Simulation summary

As measured, ZnS (phase not stated) has an ionisation energy of 7.5 eV (photothreshold). We ran PBE on a (10-10)-oriented surface of 6H-zinc monosulfide in No. 186 (film thickness 4.4 Å) and found that its ionisation energy is 4.97 eV.
We ran rev-vdW-DF2 on a neutral selenium-on-tungsten antisite (site 1 of 3) in SSe$_{3}$W$_{2}$ in No. 187 (36-atom simulation cell, with respect to the elemental phases) (remark: doubtful: it includes the strain energy of another functional's geometry) and found that its formation energy E$_{f}$ is 4.87 eV.